{"compound": "4H-silicon carbide", "system": "(As_Si + V_C) complex, 4H polytype, charge +2, spin 1/2, on the hexagonal site of C and the hexagonal site of Si, about C3v symmetry, nucleus: Si with 4 C at 1.87 to 1.90 Å, 3.15 Å from the atom with the most spin, mean of 3 alike", "method": "HSE", "net spin on the atom (in its Voronoi cell) [electrons]": 0.012, "net s spin on the atom (in its PAW sphere) [electrons]": 0.001, "net p spin on the atom (in its PAW sphere) [electrons]": 0.005, "net d spin on the atom (in its PAW sphere) [electrons]": 0.003}
{"compound": "elementary step CH₃CH₂CH₂C* → CH₃CH₂CHC* + H* on the Al-terminated (110) surface of γ-TiAl", "method": "rev-vdW-DF2", "remark": "this method missed its lab check", "activation barrier from the adsorbed reactant [eV]": 0.87}